a-InGaZnO₄ (cooling rate 270 K/ps), O atom (bonded to 2 In and 1 Zn; to 2 In and 2 Zn without the defect; 3.03 Å from the defect) at an O vacancy holding one H (charge -1; as H on metal; the missing O was bonded to 1 In, 1 Ga and 2 Zn; nearest metals Zn at 1.8 Å, In at 2.0 Å, Ga at 2.2 Å, Zn at 2.3 Å and In at 3.4 Å)
functional: LAK on r²SCAN geometries
remark: such values missed their lab check; a learned potential made the glass; it may ionize in a larger cell; metals trap two of the electrons, and in HSE06 such forms are almost never as stable as charge +1; includes a lasting rearrangement of the glass
oxygen-17 quadrupolar coupling C_Q: 3.82 MHz